hexagonal tantalum disilicide in P6_222, rhodium impurity atoms dissolved, rich limits from the elemental reference phases or the onset of spontaneous vacancy formation, neglecting secondary compound phases by RPBE on r²SCAN geometries (remark: the same calculation in r2SCAN missed its lab check; this route is in doubt) -> equilibrium activation energy of diffusion by Ta vacancies, from its most stable site (Ta-rich) 9.00 eV, equilibrium activation energy of diffusion by Ta vacancies, from its most stable site (Si-rich) 6.63 eV
TaC in Fm-3m, dissolved Ir, rich limits set by the pure elements or spontaneous vacancies, ignoring other compounds by optB86b-vdW on r²SCAN geometries (remark: the same calculation in r2SCAN missed its lab check) -> equilibrium activation energy of diffusion by Ta vacancies, from its most stable site (Ta-rich) 7.45 eV, equilibrium activation energy of diffusion by C vacancies, from its most stable site (Ta-rich) 3.65 eV, equilibrium activation energy of diffusion by Ta vacancies, from its most stable site (C-rich) 6.85 eV, equilibrium activation energy of diffusion by C vacancies, from its most stable site (C-rich) 5.44 eV